Computed values

| Crystal | Space group | Case | Method | Remark | Result | expt. |
|---|---|---|---|---|---|---|
| chalcopyrite-type CuPN2 | - | - | WC | - | calculated minimum direct band gap 2.128 eV | - |
| α-cristobalite GeO2 | P41212 | -2.4% uniaxial strain along [110] | HSE | - | calculated minimum direct band gap 5.332 eV; hole eff. mass (directional harmonic avg.) 2.588 m_0 | unstrained GeO2 (rutile, P42/mnm): band gap = 4.6 eV |
| GaFeMo | No. 44 | moments aligned ↑↑↓ | GGA-PBEsol | - | N(E) within ~0.4 eV of E_F 0.732 states/eV per atom; largest atomic spin magnetic moment 0.000 μB; energy relative to the FM-initialized state 0.000 meV per Fe atom | - |
| Li5NiTi2 | No. 139 | at the lattice parameters of Ti2NiZn5 | AM05 | - | calculated band-gap energy 0.00 eV | - |
| Li2ReSe3 | R-3c | - | GGA-PBEsol | - | mass density 7.268 g/cc; average nearest-neighbor distance ⟨d_NN⟩ 2.540 Å; cell parameter a 6.382 Å; unit-cell edge length c 16.98 Å; mean Se-site bond distance (CN = 6) 2.557 Å | - |
| Ti3Mo5 | Pbam | - | EAM (force field) | - | min. optical phonon freq. at Γ (imag. as negative) 56.80 1/cm | - |
| Pb2ZrTiO6 (PZT 50/50) | No. 25 | -1.5% equibiaxial strain in (001) | PBE0 | - | calculated minimum direct band gap 4.344 eV | - |
| Mo7W | No. 225 | - | r²SCAN | without LO-TO splitting | top zone-centre optical mode 286 1/cm | - |
| BaSiO3 | P212121 | -3.6% biaxial strain in the (100) plane | GGA-PBEsol | - | calculated band-gap energy 4.91 eV | - |
| Ga4In2Te5Se | No. 8 | - | r²SCAN | - | electron band mass 0.21 m_0 | - |
| SnAuPd2 | No. 123 | - | TM | - | mean atomic volume 16.5 Å³/atom | - |
| CuYF6 | No. 166 | - | PBEsol+SOC | doubtful: the gap is so narrow that the bands may be inverted | electron band mass 0.97 m_0 | - |
| GaCr5V6 | No. 71 | - | GGA-PBEsol | - | bulk elastic modulus 226 GPa | - |
| Bi3Ba4LiO12 | No. 229 | at the lattice parameters of LiBa4Ta3O12 | r²SCAN | - | onset of the high-absorption region (α ≥ 10/μm) 3.176 eV; reflectance at 589 nm 16.08 %; 589 nm refractive index 2.318; extinction coefficient k at 589 nm 0.197; 193 nm refractive index 2.339; extinction coefficient k at 193 nm 0.615 | - |
| Co3YPu4 | No. 140 | - | AM05 | doubtful | N(E) within ~0.4 eV of E_F 2.810 states/eV per atom; spin polarisation in the vicinity of the Fermi level 69.55 %; largest atomic spin magnetic moment 5.009 μB | - |
| LiLaSe2 | R-3m | - | GGA-PBEsol | - | θ_D from elastic constants 229.4 K | - |